DFT results

Within r2SCAN meta-GGA, CrNbC2 (P-6m2, no. 187) is found to have a density of states within about 0.2 eV of the Fermi level of 0.567 states/eV per atom and a mean Fermi velocity of 3.108 10⁵ m/s. the (100) TiNbSi2 surface (Immm, no. 71) (thickness t = 3.6 Å) was studied in GGA-PBE, where its density of states within about 0.2 eV of the Fermi level equals 1.154 states/eV per atom.